Hf1 In3 Se8 Y3 (space group R-3m, No. 166) was studied in r2SCAN + SOC (remark: The undoped crystal's own electrons and holes change the coefficient by 10 μV/K or more up to 10¹⁸ per cm³ at 600 K and up to 10¹⁹ at 900 K, and the second set's often at heavier doping and lower temperature too. Those values hang on the gap, and on giving electrons and holes the same relaxation time. r2SCAN usually makes a gap too narrow. HSE06 gives these bands a gap of 0.60 eV), where its undoped conductivity σ along lattice vector a divided by scattering time τ at 300 K equals 0.0024 ×10¹⁸ per Ω m s, its undoped conductivity σ along lattice vector a divided by scattering time τ at 600 K equals 0.15 ×10¹⁸ per Ω m s, its undoped conductivity σ along lattice vector a divided by scattering time τ at 900 K equals 0.71 ×10¹⁸ per Ω m s, its c-axis electrical conductivity per relaxation time σ/τ of the undoped material at 300 K equals 0.0039 ×10¹⁸ per Ω m s, its c-axis electrical conductivity per relaxation time σ/τ of the undoped material at 600 K equals 0.24 ×10¹⁸ per Ω m s and its c-axis electrical conductivity per relaxation time σ/τ of the undoped material at 900 K equals 1.1 ×10¹⁸ per Ω m s.

Pt1 Se4 Sn1 (space group C2/m, No. 12) was studied in r2SCAN + SOC (remark: The undoped crystal's own electrons and holes change the coefficient by 10 μV/K or more up to 10¹⁹ per cm³ at 900 K, and the second set's often at heavier doping and lower temperature too. Those values hang on the gap, and on giving electrons and holes the same relaxation time. r2SCAN usually makes a gap too narrow. HSE06 gives these bands a gap of 0.99 eV), where its intrinsic conductivity normalised by the scattering time τ along the axis of highest σ at 600 K equals 0.011 ×10¹⁸ per Ω m s, its intrinsic conductivity normalised by the scattering time τ along the axis of highest σ at 900 K equals 0.19 ×10¹⁸ per Ω m s, its σ2/τ (undoped, 600 K) equals 0.0067 ×10¹⁸ per Ω m s, its σ2/τ (undoped, 900 K) equals 0.15 ×10¹⁸ per Ω m s, its intrinsic conductivity per relaxation time σ/τ at 600 K along the least conductive axis equals 0.0040 ×10¹⁸ per Ω m s and its intrinsic conductivity per relaxation time σ/τ at 900 K along the least conductive axis equals 0.082 ×10¹⁸ per Ω m s.